Calculated properties

r²SCAN+rVV10 gives tetragonal Sc4IrIn3 in P4/mmm a density of 7.20 g/cm³, an energy above competing phases of 8 meV/atom, a cohesive energy of 4.73 eV/atom and a states at Fermi level of 0.43 per eV per atom.